compound; case; theory; remark; result
theta-alumina; pair made of substitutional Ga on the Al site and an O vacancy, charge-state-specific ground-state geometry; HSE06; not checked against measurements; "relaxation volume (charge 0) -0.1 Å³; slope of the formation energy with tensile biaxial strain in the (001) plane (charge 0) 37 meV/%; slope of the formation energy with tensile strain under uniaxial stress along [100] (charge 0) -38 meV/%"
Ga-Zn-O in the amorphous phase (Ga:Zn at. ratio 5:1); "O atom (bonded to 2 Ga; to 3 Ga without the defect; 1.80 Å from the defect) at interstitial H (charge +1; as a hydroxyl; nearest metals Ga at 2.4 Å, Ga at 2.4 Å, Ga at 2.4 Å, Ga at 2.5 Å and Ga at 2.9 Å)"; r2SCAN; "such values missed their lab check; a learned potential made the glass; the sign means little, as η is near 1"; "quadrupole coupling C_Q of ¹⁷O -3.84 MHz; field-gradient asymmetry η 0.98"